Simulation summary

LaSnTaO6 (No. 123) / r²SCAN+rVV10 / density 6.99 g/cm³ / energy above competing phases 134 meV/atom / cohesive energy 6.58 eV/atom
Na2FeIrO6 (No. 14) / r²SCAN+U / bulk modulus 129 GPa
MnGeS3 (No. 15) / r²SCAN+rVV10 / formation energy -0.64 eV/atom
Y3AlN4 (No. 31) / r²SCAN / formation energy -1.80 eV/atom
Mo6Co5Si7 (C2/m) / r²SCAN / calculated band gap 0.00 eV
SrCuC (No. 59) / r²SCAN / volume 19.9 Å³/atom
CuScO(AsO4) (No. 62) / r²SCAN+U (remark: the magnetic order is undecided) / net magnetic moment 0.00 μB/atom
CrC3O6 (No. 2) / r²SCAN+U+rVV10 (remark: the magnetic order is undecided) / largest atomic moment 2.37 μB / magnetisation 0.00 T / size of the spin polarisation at Fermi level 0.00 % / lead of parallel spins over the best other order -2 meV per magnetic atom
MgSO3·5H2O (No. 1) / r²SCAN+rVV10 / volume 8.6 Å³/atom
CuAu3TeSe(11-20) (No. 160) / r²SCAN+rVV10 / surface energy 0.18 J/m2
Mo2SeS3 (No. 156) / r²SCAN+rVV10 / bulk modulus 56 GPa
TiMnAuP (No. 8) / r²SCAN+rVV10 (remark: the magnetic order is undecided) / largest atomic moment 3.78 μB / magnetisation 0.44 T / size of the spin polarisation at Fermi level 41 % / lead of parallel spins over the best other order -1 meV per magnetic atom
SnGe5Si (C2) / r²SCAN / formation energy 0.03 eV/atom
Ru2Cu4Si (I4/mmm) / r²SCAN / formation energy -0.12 eV/atom
ScIrSi (No. 62) / r²SCAN / shear modulus 98 GPa / Young's modulus 249 GPa
Cu5Sc2AlF24 (No. 10) / r²SCAN+U / volume 16.3 Å³/atom
MgPdCu (No. 40) / r²SCAN / formation energy -0.46 eV/atom
YSi5 (No. 164) / r²SCAN / net magnetic moment 0.00 μB/atom
CsCl-type SrTe(321) (No. 221) / r²SCAN+rVV10 / surface energy 0.48 J/m2
SrNiHf2O6 (No. 139) / r²SCAN+U / formation energy -3.09 eV/atom
BaFe3AsO7 (No. 166) / r²SCAN+U / net magnetic moment 0.00 μB/atom
Cr2NbO6 (No. 60) / r²SCAN+U / calculated least direct gap 0.18 eV
ScCr2Co (No. 129) / r²SCAN / largest atomic moment 2.67 μB / magnetisation 0.00 T / size of the spin polarisation at Fermi level 0.00 %
BaAu2SiS4 (No. 23) / r²SCAN / volume 24.8 Å³/atom